Simulation summary

With PBE0-D3(BJ)//ωB97X-D3(BJ), we obtain for gaseous SnMe2(tBu) (name: (tert-butyl)dimethyltin) (remark: not checked against measurements) a vertical ionization energy of 6.93 eV, an adiabatic ionization energy of 6.14 eV, a vertical electron affinity of 0.96 eV, an adiabatic electron affinity of 1.58 eV and an anion vertical detachment energy of 1.94 eV. With ωB97M-V//ωB97X-D3(BJ), we obtain for gaseous CH4 (name: methane) a vertical ionization energy of 14.16 eV and an adiabatic ionization energy of 12.47 eV. With ωB97M-V//ωB97X-D3(BJ), we obtain for gaseous COCl2 (name: carbonyl chloride) a vertical ionization energy of 11.77 eV and an adiabatic ionization energy of 11.39 eV. Calculations on gaseous Ru(acac) (name: (acetylacetonato)ruthenium) with CCSD(T)//ωB97X-D3(BJ) (remark: not checked against measurements; a ground state's spin is unsure) yield a vertical ionization energy of 6.59 eV, an adiabatic ionization energy of 6.52 eV, a vertical electron affinity of 0.49 eV and an adiabatic electron affinity of 0.81 eV. Calculations on gaseous SiI (name: iodosilylidyne radical) with PBE0-D3(BJ)//ωB97X-D3(BJ) (remark: not checked against measurements) yield a vertical ionization energy of 7.38 eV, a vertical electron affinity of 1.38 eV, an adiabatic electron affinity of 1.57 eV and an anion vertical detachment energy of 1.67 eV. Calculations on gaseous Rh(EtCp) (name: (ethylcyclopentadienyl)rhodium) with r2SCAN-D4//ωB97X-D3(BJ) (remark: not checked against measurements) yield a vertical ionization energy of 6.36 eV, an adiabatic ionization energy of 6.17 eV, a vertical electron affinity of 0.76 eV, an adiabatic electron affinity of 0.79 eV and an anion vertical detachment energy of 0.84 eV. With CCSD(T)//ωB97X-D3(BJ), we obtain for gaseous B2Br4 (name: diboron tetrabromide) a vertical ionization energy of 10.12 eV and an adiabatic ionization energy of 9.61 eV. Calculations on gaseous CuCp (name: (cyclopentadienyl)copper) with CCSD(T)//ωB97X-D3(BJ) (remark: not checked against measurements) yield a vertical ionization energy of 7.77 eV, an adiabatic ionization energy of 7.61 eV and a vertical electron affinity of 0.73 eV. With B2GP-PLYP-D3(BJ)//ωB97X-D3(BJ), we obtain for gaseous Mn(OH) (name: hydroxomanganese) (remark: not checked against measurements) a vertical ionization energy of 7.56 eV, an adiabatic ionization energy of 7.45 eV, a vertical electron affinity of 0.85 eV, an adiabatic electron affinity of 0.94 eV and an anion vertical detachment energy of 1.00 eV. Calculations on gaseous AsCl2 (name: arsenic dichloride) with CCSD(T)//ωB97X-D3(BJ) (remark: not checked against measurements) yield a vertical ionization energy of 8.71 eV, an adiabatic ionization energy of 8.61 eV and a vertical electron affinity of 1.55 eV. Calculations on gaseous Al(EtCp) (name: (ethylcyclopentadienyl)aluminium) with r2SCAN-D4//ωB97X-D3(BJ) (remark: not checked against measurements) yield a vertical ionization energy of 7.50 eV and an adiabatic ionization energy of 7.15 eV. With PBE0-D3(BJ)//ωB97X-D3(BJ), we obtain for gaseous CBr2I2 (name: dibromodiiodomethane) a vertical ionization energy of 8.99 eV. With r2SCAN-D4//ωB97X-D3(BJ), we obtain for gaseous MoBr (name: molybdenum monobromide) (remark: not checked against measurements; includes a large, rough spin-orbit shift) a vertical ionization energy of 8.26 eV and an adiabatic ionization energy of 8.23 eV. With r2SCAN-D4//ωB97X-D3(BJ), we obtain for gaseous GaH3(CO) (name: carbonyltrihydridogallium) (remark: not checked against measurements) a vertical ionization energy of 10.55 eV, an adiabatic ionization energy of 9.64 eV, an adiabatic electron affinity of 0.81 eV and an anion vertical detachment energy of 1.63 eV. Calculations on gaseous NbO(OH) (name: hydroxooxoniobium) with PBE0-D3(BJ)//ωB97X-D3(BJ) (remark: not checked against measurements) yield a vertical ionization energy of 7.52 eV, an adiabatic ionization energy of 7.35 eV and a vertical electron affinity of 0.85 eV. With ωB97M-V//ωB97X-D3(BJ), we obtain for gaseous MoF(OH) (name: fluoro(hydroxo)molybdenum) (remark: not checked against measurements) a vertical ionization energy of 8.25 eV, an adiabatic ionization energy of 7.86 eV and a vertical electron affinity of 0.86 eV. Calculations on gaseous Co(MeCp)(CO)2 (name: dicarbonyl(methylcyclopentadienyl)cobalt) with PBE0-D3(BJ)//ωB97X-D3(BJ) (remark: the double hybrid and the other functionals disagree) yield a vertical ionization energy of 7.28 eV and an adiabatic ionization energy of 6.87 eV. With PBE0-D3(BJ)//ωB97X-D3(BJ), we obtain for gaseous PdCp (name: (cyclopentadienyl)palladium) (remark: not checked against measurements; a structure keeps a stray imaginary mode) a vertical ionization energy of 6.85 eV, an adiabatic ionization energy of 6.83 eV, a vertical electron affinity of 0.80 eV and an adiabatic electron affinity (the anion is rearranged) of 1.29 eV. With CCSD(T)//ωB97X-D3(BJ), we obtain for gaseous SnH3(NH2) (name: amidotrihydridotin) (remark: not checked against measurements) a vertical ionization energy of 9.60 eV and an adiabatic ionization energy of 8.82 eV. Calculations on gaseous SiHCl3 (name: trichlorosilane (TCS)) with B2GP-PLYP-D3(BJ)//ωB97X-D3(BJ) yield a vertical ionization energy of 11.74 eV, an adiabatic ionization energy of 11.30 eV and an adiabatic electron affinity of 0.41 eV. Calculations on gaseous RhCl(CO) (name: carbonylchlororhodium) with PBE0-D3(BJ)//ωB97X-D3(BJ) (remark: not checked against measurements; a ground state's spin is unsure) yield a vertical ionization energy of 9.62 eV, an adiabatic ionization energy of 9.19 eV, a vertical electron affinity of 2.49 eV and an adiabatic electron affinity of 2.68 eV. Calculations on gaseous NbF5(CO) (name: carbonylpentafluoroniobium) with r2SCAN-D4//ωB97X-D3(BJ) (remark: not checked against measurements) yield a vertical ionization energy of 13.24 eV, an adiabatic ionization energy (the cation is rearranged) of 11.42 eV, a vertical electron affinity of 0.93 eV, an adiabatic electron affinity of 2.17 eV and an anion vertical detachment energy of 2.89 eV. Calculations on gaseous Al(SiH3)3 (name: tris(silyl)aluminium) with CCSD(T)//ωB97X-D3(BJ) (remark: not checked against measurements) yield a vertical ionization energy of 9.23 eV, an adiabatic ionization energy of 8.38 eV, a vertical electron affinity of 1.20 eV, an adiabatic electron affinity of 1.51 eV and an anion vertical detachment energy of 2.11 eV. Calculations on gaseous BMeBr (name: bromo(methyl)boron) with CCSD(T)//ωB97X-D3(BJ) (remark: not checked against measurements) yield a vertical ionization energy of 7.91 eV, a vertical electron affinity of 0.41 eV, an adiabatic electron affinity of 0.89 eV and an anion vertical detachment energy of 1.54 eV. Calculations on gaseous HfEt(NMe2)3 (name: tris(dimethylamido)(ethyl)hafnium) with ωB97M-V//ωB97X-D3(BJ) (remark: not checked against measurements) yield a vertical ionization energy of 7.92 eV and an adiabatic ionization energy (the cation is rearranged) of 7.15 eV. Calculations on gaseous Ti(NH2)3(NMe2) (name: triamido(dimethylamido)titanium) with ωB97M-V//ωB97X-D3(BJ) (remark: not checked against measurements) yield a vertical ionization energy of 8.14 eV, an adiabatic ionization energy of 7.16 eV, an adiabatic electron affinity of 0.36 eV and an anion vertical detachment energy of 0.94 eV. Calculations on gaseous Al(acac)2 (name: bis(acetylacetonato)aluminium) with ωB97M-V//ωB97X-D3(BJ) (remark: not checked against measurements) yield a vertical ionization energy of 4.82 eV, an adiabatic ionization energy of 4.47 eV and a vertical electron affinity of 0.66 eV. With B2GP-PLYP-D3(BJ)//ωB97X-D3(BJ), we obtain for gaseous Ru(CO)2(NH3) (name: amminedicarbonylruthenium) (remark: not checked against measurements) a vertical ionization energy of 7.10 eV, an adiabatic ionization energy of 7.03 eV, a vertical electron affinity of 0.45 eV, an adiabatic electron affinity of 0.66 eV and an anion vertical detachment energy of 0.76 eV. With B2GP-PLYP-D3(BJ)//ωB97X-D3(BJ), we obtain for gaseous InH2(NMe3) (name: dihydrido(trimethylamine)indium) (remark: not checked against measurements) a vertical ionization energy of 6.33 eV, an adiabatic ionization energy of 5.34 eV, a vertical electron affinity of 0.26 eV, an adiabatic electron affinity of 0.82 eV and an anion vertical detachment energy of 1.26 eV. With r2SCAN-D4//ωB97X-D3(BJ), we obtain for gaseous TaOCl2 (name: dichlorooxotantalum) (remark: not checked against measurements) a vertical ionization energy of 9.18 eV, an adiabatic ionization energy of 8.64 eV, a vertical electron affinity of 1.66 eV, an adiabatic electron affinity of 1.70 eV and an anion vertical detachment energy of 1.79 eV. With B2GP-PLYP-D3(BJ)//ωB97X-D3(BJ), we obtain for gaseous HfCl4(PH3) (name: tetrachloro(phosphine)hafnium) (remark: not checked against measurements) a vertical ionization energy of 10.44 eV, an adiabatic ionization energy of 9.68 eV, a vertical electron affinity of 0.46 eV, an adiabatic electron affinity of 0.98 eV and an anion vertical detachment energy of 1.75 eV. Calculations on gaseous SiMeF2 (name: difluoro(methyl)silicon) with ωB97M-V//ωB97X-D3(BJ) (remark: not checked against measurements) yield a vertical ionization energy of 8.80 eV, an adiabatic ionization energy of 7.53 eV, a vertical electron affinity of 1.02 eV and an anion vertical detachment energy of 2.23 eV.